Simulation summary

crystal; system; method; remark; result
T-phase (P42/nmc) ZrO2 (101) film with 5 layers of metal ions and vacuum on both sides; ε∥ = +1.5% (biaxial), both faces clean, (hkl) in the 3.6 × 3.6 × 5.2 Å setting; PBEsol on r²SCAN+rVV10 geometries; not checked against measurements; energy of the equally strained crystal that it was cut from relative to the bulk monoclinic (P21/c) phase without strain 92.6 meV per cation
Pca2_1 HfO2 (111) slab in vacuum (5 cation layers); polar axis: c, biaxial strain: +1.5%, adsorbates: none; PBEsol on r²SCAN+rVV10 geometries; not checked against measurements; "energy of the equally strained crystal that it was cut from relative to the bulk monoclinic (P21/c) phase without strain 76.9 meV per cation; vacuum level at the polarization's positive face minus that at its negative face -1.65 eV"
Pca2_1 Hf0.5Zr0.5O2 (101) slab in vacuum (8 cation layers); pristine surfaces, applied biaxial strain +3%, c-axis polarization, Hf and Zr occupying alternate cation planes; r²SCAN on r²SCAN+rVV10 geometries; not checked against measurements; energy of the equally strained crystal that it was cut from relative to the bulk monoclinic (P21/c) phase without strain 106.5 meV per cation